Simulation summary

MnInAlF6 (No. 149) by r2SCAN+U -> electron mass (in the ab plane) 0.84 m_e, electron mass (along c) 1.2 m_e